Computed values

rubidium molybdenum hydride (Rb₃MoH₇) (Fmm2, orthorhombic) / r2SCAN / mean Bader basin volume (Rb): 28.6 Å³ / mean Bader basin volume (Mo): 15.8 Å³ / mean Bader basin volume (H): 11.8 Å³
BaNiSi (P4/nmm) / r2SCAN+rVV10 / mean Bader basin volume (Ba): 40.0 Å³ / mean Bader basin volume (Ni): 15.0 Å³ / mean Bader basin volume (Si): 24.5 Å³
lanthanum zinc tin hydride (LaZnSnH) (P4/nmm, tetragonal) / r2SCAN / mean Bader basin volume (La): 22.3 Å³ / mean Bader basin volume (Zn): 17.5 Å³ / mean Bader basin volume (Sn): 28.9 Å³ / mean Bader basin volume (H): 8.8 Å³
Y-Mg-Zn compound Y₆Mg₅Zn (Cmmm, orthorhombic) / r2SCAN / mean Bader basin volume (Y): 22.6 Å³ / mean Bader basin volume (Mg): 30.2 Å³ / mean Bader basin volume (Zn): 35.4 Å³
La12ZnAl3 (P4/mmm) / r2SCAN / mean Bader basin volume (La): 29.4 Å³ / mean Bader basin volume (Zn): 32.3 Å³ / mean Bader basin volume (Al): 36.1 Å³
copper gallium germanide (Cu₁₂GaGe₃) (P4/mmm, tetragonal) / r2SCAN / mean Bader basin volume (Cu): 11.6 Å³ / mean Bader basin volume (Ga): 12.9 Å³ / mean Bader basin volume (Ge): 14.8 Å³
Y-Mg-Ga compound Y₂MgGa (P4/mmm, tetragonal) / r2SCAN / mean Bader basin volume (Y): 19.9 Å³ / mean Bader basin volume (Mg): 26.7 Å³ / mean Bader basin volume (Ga): 33.2 Å³
Ta4W3Pt (Pmmm) / r2SCAN / mean Bader basin volume (Ta): 14.3 Å³ / mean Bader basin volume (W): 18.7 Å³ / mean Bader basin volume (Pt): 20.9 Å³